First-principles data

crystal, symmetry, case, theory, theoretical E_g [eV]
Al5 As4 P1, "R3m, no. 160", -, r²SCAN+D3(BJ), 1.74
Ge2PBr, -, "sheet, -1.2% biaxial strain in its plane", DFT-PBE, 1.20